compound  space group  method  mean density of states in a window of roughly ±0.2 eV centred on E_F [states/eV per atom]  mean Fermi velocity ⟨v_F⟩ [10⁵ m/s]  DOS spin polarization near E_F [%]  largest local spin magnetic moment μ_spin [Bohr magnetons]
KMnSe2  I-4m2  BEEF-vdW  0.449  3.205  100  3.873